DD-PBE0 predicts that the fluorine-on-oxygen substitutional defect in InGaZnO₄ (amorphous) (on O site, pre-defect bond distances to Ga/Zn/In = 1.84/1.96/2.19 Å) (remark: a learned potential made the glass; not checked against measurements; one site in one model) has a V_O filling energy per ½F₂ (charge 0 vacant, +1 occupied, ε_F at the CBM, negative if energy is released) of -4.55 eV and a V_O filling energy per ½F₂ (charge +2 vacant, +1 occupied, ε_F at the CBM, negative if energy is released) of -4.66 eV.